First-principles data

vdW-DF2 run on Sc4Se5S [Pm] finished: hole mass (harmonic mean over directions) = 0.464 m_e, energy of mixing from Sc2Se3 and Sc2S3 in the P21/m structure = -0.229 meV/atom
DFT-PBEsol run on La₂SrBaI₁₀ [C2] finished: hole mass (harmonic mean over directions) = 0.591 m_e, highest zone-centre vibration of the computed cell = 142.7 cm⁻¹
vdW-DF-C09 run on Zn₄S₂SeTe [I4̄2m] finished: hole mass (harmonic mean over directions) = 0.273 m_e
DFT (r2SCAN) run on Ag₂CuC₃N₃Se₂S [Cm] finished: hole mass (harmonic mean over directions) = 0.670 m_e, highest zone-centre vibration of the computed cell = 2202 cm⁻¹, energy of mixing from CuAg2C3N3S3 and CuAg2C3N3Se3 in the Cm structure = 1.353 meV/atom
DFT (r2SCAN) run on CuZn2AlSe4 [I-42m] finished: hole mass (harmonic mean over directions) = 0.441 m_e
DFT (r2SCAN) run on Sn₂AgCsO₃ [C2] finished: hole mass (harmonic mean over directions) = 0.756 m_e
LDA (VWN) run on YCuOSe [P4/nmm] finished: hole mass (harmonic mean over directions) = 0.517 m_e
AM05 run on Ca2SrSn2O7 [I4/mmm] finished: hole mass (harmonic mean over directions) = 1.176 m_e
optB88-vdW run on AgLaSeTe [R3̄m] finished: hole mass (harmonic mean over directions) = 0.766 m_e
DFT-PBEsol run on WAlScO₆ [P312] finished: hole mass (harmonic mean over directions) = 1.715 m_e, shear modulus (Hill average) = 91.18 GPa, Young's modulus (Hill average) = 234.7 GPa, elastic constant C11 = 353.6 GPa, elastic constant C12 = 150.1 GPa
DFT-PBEsol run on ordered Mg₀.₄Zn₀.₆O [I4̄m2] finished: hole mass (harmonic mean over directions) = 0.908 m_e, shear modulus (Hill average) = 41.57 GPa, Young's modulus (Hill average) = 113.1 GPa, elastic constant C11 = 214.3 GPa, elastic constant C12 = 72.41 GPa
HISS run on SnSi₂Ge₂O₉ [C2] (remark: doubtful) finished: hole mass (harmonic mean over directions) = 3.235 m_e
GFN1-xTB (tight binding) run on TiSi₄C₅ [I4̄m2] finished: hole mass (harmonic mean over directions) = 1.066 m_e
rVV10 run on Be₃Mg₂S₂Se₃ [R3m] finished: hole mass (harmonic mean over directions) = 0.634 m_e
DFT (r2SCAN) run on ordered Hg₀.₂Zn₀.₈Te [I4̄m2] finished: hole mass (harmonic mean over directions) = 0.200 m_e
r2SCAN+D3(BJ) run on YAcNa₂Te₂S₂ [P2/m] (remark: doubtful) finished: hole mass (harmonic mean over directions) = 0.580 m_e
hybrid DFT (HSE06) run on InGa2AlAsSb3 [Cm] finished: hole mass (harmonic mean over directions) = 0.117 m_e, energy of mixing from Ga3AlAsSb3 and In3AlAsSb3 in the Cm structure = -11.36 meV/atom
DFT (LDA) run on BiRb₂SbO₄ [C2] finished: hole mass (harmonic mean over directions) = 1.761 m_e, highest zone-centre vibration of the computed cell = 565.9 cm⁻¹, energy of mixing from RbSbO2 and RbBiO2 in the C2/c structure = -0.417 meV/atom
vdW-DF2 run on La₄SeS₃F₄ [Fmm2] finished: hole mass (harmonic mean over directions) = 0.716 m_e, energy of mixing from LaSF and LaSeF in the P-6m2 structure = 5.197 meV/atom
DFT (r2SCAN) run on AgYSrSeTe₂ [Cmcm] finished: hole mass (harmonic mean over directions) = 0.383 m_e, highest zone-centre vibration of the computed cell = 172.2 cm⁻¹
AM05 run on NbIn₃O₄ [Imm2] finished: hole mass (harmonic mean over directions) = 0.724 m_e
EV93 run on ZnCu₂Cl₄ [I4̄2m] finished: hole mass (harmonic mean over directions) = 2.119 m_e
DFT-PBEsol run on ordered Cd₀.₈Hg₀.₂Te [I4̄m2] finished: hole mass (harmonic mean over directions) = 0.081 m_e, shear modulus (Hill average) = 14.13 GPa, Young's modulus (Hill average) = 38.07 GPa, elastic constant C11 = 64.72 GPa, elastic constant C12 = 24.44 GPa
BLYP run on TaNS [C2/m] finished: hole mass (harmonic mean over directions) = 1.112 m_e